{"compound": "PtAg5", "space_group": "P4/mmm", "method": "BLYP", "N(E) within ~0.4 eV of E_F [states/eV per atom]": 0.374}
{"compound": "trigonal YCu3P2", "space_group": "P-3m1", "system": "Zn incorporated on the Cu sublattice (Zn(Cu)) (7-fold site), with 16.7% zinc", "method": "r2SCAN", "N(E) within ~0.4 eV of E_F [states/eV per atom]": 0.235}
{"compound": "monoclinic HfPd5Cu2", "space_group": "C2/m", "method": "optPBE-vdW", "N(E) within ~0.4 eV of E_F [states/eV per atom]": 0.274}
{"compound": "spinel ZnSc2Se4", "method": "r2SCAN", "enthalpy of formation [eV/atom]": -1.64}